{"formula": "(SF3)(BF4)", "sg": "P63mc", "xc": "BSE on r2SCAN", "S K-edge XLD [Mb]": 2.14, "redshift of the first sulfur K-edge peak from the conduction band onset by the Bethe-Salpeter equation [eV]": 7.9}